Simulation summary

Calculations on Si on Ga's site at the P core of the 90° Shockley partial in GaP in F-43m (Burgers vector 1/6⟨112⟩, line along ⟨110⟩, glide plane (111), core structure: glide set, with the double-period reconstruction, one defect per 15.4 Å of line) with DFT-r2SCAN (remark: this method missed its lab check in Si; includes the potential of a charged line, which depends on the cell) yield a binding energy to the dislocation (positive = attractive) at a Fermi level 0.45 eV above the VBM of 0.05 eV and a binding energy to the dislocation (positive = attractive) at a Fermi level 1.15 eV above the VBM of 1.10 eV.
Calculations on the reaction Ni* + 2 Cl* + 2 HI(g) → NiI2(g) + 2 HCl(g) at the added Ni atom (originally bonded to 4 Cl) on NiCl2(10-14) with one added NiCl2 unit (1.44 nm² cell) with HSE06-D3(BJ)//r²SCAN+rVV10 (remark: r2SCAN+rVV10 missed its lab check on which materials etch; a lower magnetic state may exist) yield an overall ΔE per removed atom of 0.99 eV.